{"formula": "CoGa2Al6", "sg": "P-62m", "xc": "HSE03", "density of states within about 0.2 eV of the Fermi level [states/eV per atom]": 0.220}
{"formula": "Hf3TaSe8", "sg": "P2/m", "case": "freestanding sheet, 1L", "xc": "rev-vdW-DF2", "density of states within about 0.2 eV of the Fermi level [states/eV per atom]": 0.296}
{"formula": "TaAu", "case": "(101) slab, ~8 Å slab cut parallel to the {221} planes of the cubic parent structure", "xc": "v2-sregTM", "density of states within about 0.2 eV of the Fermi level [states/eV per atom]": 0.645}
{"formula": "CoNi", "sg": "P-6m2", "case": "(11-20) slab, 4.9 Å slab", "xc": "BEEF-vdW", "density of states within about 0.2 eV of the Fermi level [states/eV per atom]": 1.479, "spin polarisation near the Fermi level [%]": -76.56, "largest spin moment on one atom [μB]": 1.956}